Calculated properties

According to r2SCAN, rhombohedral CoNi2Cu2 intermetallic (R-3m, No. 166) (elements: Co and Ni) has an energy cost of the most favourable interchange of one cobalt atom and one nickel atom of 0.06 eV.